DFT results

| compound | space group | case | method | net magnetic moment μ [μ_B/atom] |
|---|---|---|---|---|
| Cr₂WMoN₄ | Pmm2 | biaxially strained by +0.75% in the (001) plane | DFT (PBEsol) | 0.23 |